| compound | symmetry | theory | remark | transverse speed of sound in a polycrystal [km/s] | elastic Debye temperature [K] |
|---|---|---|---|---|---|
| Be<sub>2</sub>ZnCdTe<sub>4</sub> | Pc | GGA-PBEsol | - | 2.182 | 244.3 |
| CsRb<sub>4</sub>ICl<sub>4</sub> | Imm2 | GGA-PBEsol | - | 1.494 | 146.2 |
| InGaAl2Sb4 | P-4m2 | GGA-PBEsol | - | 2.327 | 247.2 |
| NaZnCdAlSe<sub>3</sub>S | P1 | MACE-MPA-0 (machine-learned potential) | - | 1.871 | 211.5 |
| Li<sub>3</sub>Rh<sub>6</sub>SiGe<sub>2</sub> | Immm | PET-MAD-S 1.6 (machine-learned potential) | - | 3.374 | 482.7 |
| Sr<sub>3</sub>Be<sub>3</sub>SbAs<sub>2</sub>H<sub>3</sub> | R3 | PET-OMAD-S (machine-learned potential) | - | 3.024 | 388.9 |
| Nb<sub>6</sub>V<sub>4</sub>CrFe | C2/m | PET-OMat-S (machine-learned potential) | - | 1.684 | 229.1 |
| BaAuO<sub>4</sub> | P-1 | GGA-PBEsol | doubtful: it relaxed to a cell whose proportions differ from the given one's by over 8% | 1.575 | 209.9 |